DFT results

[Ba(C₄H₄O₆)(H₂O)₆](aq), distorted tricapped trigonal prismatic, singlet, ligand bound by 2 alcohol OH and 1 carboxyl O, protonated at coordinated alcohol O ×2; ligand, in any protonation state: L-tartrate by B3LYP-D4/C-PCM with no outer waters → highest harmonic wavenumber 3850 cm-1